[ωB97M-V without VV10//ωB97X-D3(BJ)] gaseous MoI5, name: molybdenum pentaiodide (remark: not checked against measurements): mean static electronic polarizability = 34.8 Å³
[ωB97M-V without VV10//ωB97X-D3(BJ)] gaseous OPh, name: phenoxyl radical (remark: not checked against measurements): mean static electronic polarizability = 11.1 Å³
[ωB97M-V without VV10//ωB97X-D3(BJ)] gaseous TiCl(OMe)3, name: chlorotrimethoxotitanium (remark: not checked against measurements): mean static electronic polarizability = 15.8 Å³
[ωB97M-V without VV10//ωB97X-D3(BJ)] gaseous ReO2Cl3, name: trichlorodioxorhenium (remark: not checked against measurements): mean static electronic polarizability = 13.7 Å³
[ωB97M-V without VV10//ωB97X-D3(BJ)] gaseous HfF2(NH2), name: amidodifluorohafnium (remark: not checked against measurements): mean static electronic polarizability = 8.63 Å³
[ωB97M-V without VV10//ωB97X-D3(BJ)] gaseous GaMeCl2, name: dichloro(methyl)gallium (remark: not checked against measurements): mean static electronic polarizability = 10.2 Å³
[ωB97M-V without VV10//ωB97X-D3(BJ)] gaseous SiH2I, name: iodosilyl radical (remark: not checked against measurements): mean static electronic polarizability = 10.0 Å³
[ωB97M-V without VV10//ωB97X-D3(BJ)] gaseous WF5(OSiMe3), name: pentafluoro(trimethylsiloxo)tungsten (remark: not checked against measurements): mean static electronic polarizability = 16.8 Å³